First-principles data

| Formula | Symmetry | System | Method | Remark | Result |
|---|---|---|---|---|---|
| ScF3 (bulk) | Pm-3m | etch reaction ScF3(s) + 3 CH3OH(g) → Sc(OCH3)3(g) + 3 HF(g) | ωB97M-V//r2SCAN+rVV10 | only r2SCAN+rVV10 has a lab check's verdict | overall reaction energy per removed atom 5.38 eV |
| bare Co(0001) | - | reaction Ru(EtCp)2 → Ru(EtCp)* + EtCp* (Ru(EtCp)2 = bis(ethylcyclopentadienyl)ruthenium) at a full inhibitor layer of butanal (bound by butanal → C4H7O* + ½ H2; 6.1 per nm²), less one molecule per cell,, 1.47 nm² cell, gas at 10 Pa | transition-state theory on optB88-vdW//r2SCAN+rVV10 | not checked against measurements; from a constrained structure, not a true saddle; the inhibitors move aside, over an unknown barrier; the reference layer relaxed to a lower form; with estimated vibrations | lg(k/s⁻¹) for the reaction starting from the adsorbed state, 250 °C -56.4 |